Computed values

Co6FeGa3 (space group P21/m) was studied in r²SCAN, where its mean Bader atomic volume of iron equals 10.6 Å^3, its mean Bader atomic volume of cobalt equals 11.7 Å^3 and its mean Bader atomic volume of gallium equals 11.8 Å^3.
Within HSE06, lithium imide (space group Pnma) is found to have a computed band-gap energy of 3.75 eV.
Within r²SCAN, La2Ni4Sb3Sn (space group P-4m2) is found to have an interband contribution to ε2 at 0.5 eV of 36, an interband contribution to ε2 at 0.75 eV of 27, an interband contribution to ε2 at 1 eV of 20, an interband contribution to ε2 at 1.25 eV of 18, an interband contribution to ε2 at 1.5 eV of 15 and an interband contribution to ε2 at 2 eV of 15.
InPt3 (space group P63/mmc) was studied in r²SCAN, where its reflectance at 450 nm equals 61 %, its reflectance at 550 nm equals 64 %, its reflectance at 633 nm equals 62 % and its reflectance at 650 nm equals 62 %.
Within r²SCAN, Rh7Sn3 (space group C2/m) is found to have a Rh 4d partial density of states at the Fermi level per eV per Rh atom of 0.70, a Sn 5s partial density of states at the Fermi level per eV per Sn atom of 0.054 and a Sn 5p partial density of states at the Fermi level per eV per Sn atom of 0.10.
Ba2Ge5Rh4 (space group Cmcm) was studied in r²SCAN, where its average Bader charge of Ba equals 1.25 e, its average Bader charge of Rh equals -0.67 e and its average Bader charge of Ge equals 0.04 e.
Br6CsTiTl (space group P312) was studied in r2SCAN + spin-orbit coupling, where its spin splitting of the valence band equals 140 meV and its energy separation of the spin-split conduction bands equals 31 meV.
Within r2SCAN+rVV10, SbScTe4Tl2 (space group P2/m) is found to have a Tl 6s orbital occupancy per atom of 1.9, a Tl 6s-band center vs. VBM (occupied states) of -5.58 eV, a Tl 6p orbital occupancy per atom of 1.1, a Sc 3d orbital occupancy per atom of 1.6, a Sc 3d-band center vs. VBM (occupied states) of -2.60 eV and a Sb 5s orbital occupancy per atom of 1.9.
Pt5Rh (space group C2/m) was studied in r²SCAN, where its mean Bader atomic volume of rhodium equals 13.5 Å^3 and its mean Bader atomic volume of platinum equals 15.4 Å^3.
AgF6IrK (space group P312) was studied in r²SCAN, where its principal EFG component Vzz at the F site equals 15.8 ×10²¹ V/m² and its η of the EFG at F equals 0.33.
Within r²SCAN, ScHf2Ni4Si4 (space group Immm) is found to have an electronic density of states at the Fermi level N(EF) of 0.57 per eV per atom.
Within r2SCAN shifted to the HSE06 gap, ordered Ba0.5Sr1.5Ge (space group Pmc21) is found to have a computed excess of the optical onset over the energy gap of 0.05 eV, a photon energy hν at the 10 per micron onset of direct absorption of 1.47 eV, a direct absorption coefficient at 589 nm of 55 per μm and a theoretical maximum power conversion efficiency of a 0.5 μm thick solar cell from direct absorption of 14.9 %.